DFT results

Within r2SCAN+rVV10 with HSE06 band edges, I-42d AgInTe2(110) on F-43m CdTe(110) (remark: not checked against measurements) is found to have a VBO (AgInTe2 relative to CdTe) of 0.27 eV and a CBO (AgInTe2 relative to CdTe) of -0.22 eV.

silicon(001) contacted by trinickel silicide, with Sb segregated at the interface was studied in r2SCAN with HSE06 band edges (remark: this method failed its lab check), where its n-type Schottky barrier height equals 0.34 eV and its p-type Schottky barrier height equals 0.78 eV.

C-for-P substitution at the TiN/InP interface, TiN(001) ∥ InP(001) (0.72×10¹⁴ cm⁻²) was studied in DFT-r2SCAN (remark: the reference site may not be converged; an idealized interface; this method failed its lab check on Si and Ge), where its interfacial segregation energy relative to bulk InP equals -0.69 eV.

Within r2SCAN+rVV10, P42/mnm MgF2(100) on Fd-3m C(110) is found to have a minimum distance across the interface d_min of 2.80 Å.

Within r2SCAN+rVV10, cubic HoNiSb(110) grown on cubic indium antimonide (110) is found to have a work of separation W_sep of 1.75 J m⁻², a minimum distance across the interface d_min of 2.63 Å and an interface dipole potential of -0.36 eV.

Cr on β-Ga2O3(001) was studied in r2SCAN with HSE06 band edges (remark: this method failed its lab check), where its n-type Schottky barrier height equals 0.21 eV and its p-type Schottky barrier height equals 3.97 eV.

the hexagonal vanadium aluminum carbide (10-10)/orthorhombic MgTe2O5(110) interface was studied in r2SCAN+rVV10 with HSE06 band edges (remark: this method failed a lab check: a barrier's change between two metals on one substrate), where its n-type Schottky barrier height equals 3.00 eV and its p-type Schottky barrier height equals 0.27 eV.

substitutional In on the Si site at the WSi2(110)/Si(111) interface (0.49×10¹⁴ cm⁻²) was studied in DFT-r2SCAN (remark: an idealized interface; this method failed its lab check), where its dopant-induced shift of the electron Schottky barrier equals 0.07 eV.

the tetragonal zinc silicon arsenide (100)/cubic beryllium telluride (100) interface, coincidence cell 2 was studied in DFT-HSE06 (remark: not checked against measurements), where its VBO (ZnSiAs2 relative to BeTe) equals -0.27 eV and its CBO (ZnSiAs2 relative to BeTe) equals -0.96 eV.

Within DFT-r2SCAN, 4H-SiC(0001) contacted by scandium trialuminide is found to have an energy per unit interface area of 1.50 J m⁻².

the orthorhombic germanium selenide (100)/monoclinic zinc tungstate (010) interface was studied in r2SCAN+rVV10 with HSE06 band edges, where its VBO (GeSe relative to ZnWO4) equals 3.10 eV and its CBO (GeSe relative to ZnWO4) equals 0.09 eV.

Within DFT-r2SCAN, largely disordered LuPt deposited on amorphous hafnium oxide (remark: a learned potential made the glass) is found to have a work function Φ of the detached electrode of 3.170 eV and an unrelaxed work of separation of 3.943 J m⁻².

oxygen interstitial at the NiSi(100)/Si(111) interface (1.3×10¹⁴ cm⁻²) was studied in DFT-HSE06 (remark: another sort of site lies lower; the contact is strongly strained; an idealized interface; the same calculation in r2SCAN failed its lab check), where its energy of the interstitial configuration in the interior of silicon, measured from the primary interface site equals 0.36 eV, its energy of an interstitial at the interface relative to the main interface site equals 0.00 eV and its E(interstitial in NiSi bulk) − E(main interface site) equals 2.79 eV.

Within HSE06 + spin-orbit coupling, the Ga0.3125Al0.6875P/aluminum phosphide heterojunction, coherently strained to (110)-oriented GaP is found to have a CBO (AlP relative to Ga0.3125Al0.6875P) of -0.186 eV, a VBO (Ga0.3125Al0.6875P relative to AlP) of 0.185 eV, a calculated bandgap of Ga0.3125Al0.6875P of 2.195 eV and a calculated bandgap of AlP of 2.193 eV.

Within r2SCAN+rVV10 with HSE06 band edges, R32 Ni3S2(10-11) on Fd-3m Si(110) (remark: this method failed a lab check: a barrier's change between two metals on one substrate) is found to have an n-type Schottky barrier height of 0.51 eV and a p-type Schottky barrier height of 0.60 eV.

the cubic silver(111)/monoclinic aluminum niobate (110) interface was studied in r2SCAN+rVV10 with HSE06 band edges (remark: this method failed a lab check: a barrier's change between two metals on one substrate), where its n-type Schottky barrier height equals 1.24 eV and its p-type Schottky barrier height equals 3.87 eV.